Calculated properties

When Rb$_{2}$Sn$_{2}$O$_{3}$ (I2$_{1}$3, No. 199) is calculated with G0W0 with the Wannier-Mott model (from r2SCAN) (remark: with the binding by the Wannier-Mott model), the calculated optical energy gap from BSE on top of G0W0 is 2.68 eV.

We ran G0W0 with the Wannier-Mott model (from r2SCAN) on Mg2IrH5 (Cmcm) (remark: with the Wannier-Mott model standing in for that equation) and found that its calculated optical energy gap from BSE on top of G0W0 is 1.45 eV.

We ran G0W0 with the Bethe-Salpeter equation (from r2SCAN) on KHSO$_{4}$ (monopotassium sulfate) (P2$_{1}$/c, No. 14) and found that its calculated optical energy gap from BSE on top of G0W0 is 8.33 eV, its lowest direct exciton energy (G0W0+BSE) is 8.33 eV and its calculated exciton binding energy E$_{b}$ accounted for in the optical band gap is 1.42 eV.

When α-strontium carbodiimide is calculated with G0W0 with the Bethe-Salpeter equation (from r2SCAN) (remark: estimated for the indirect exciton, with the direct one at 5.31 eV), the calculated optical energy gap from BSE on top of G0W0 is 4.69 eV.